Computed values

compound; space group; functional; ⟨ε∞⟩; directionally averaged long-wavelength refractive index
Sr6SeSTe4; C2/m; PBEsol; 5.950; 2.439